cubic OsGe [P2_13] by evGW0@PBEsol → calculated bandgap energy 0.68 eV
Pb4STe3 [C2/m], (100) surface, 14.5 Å film by r2SCAN → surface energy per unit area 0.38 J m-2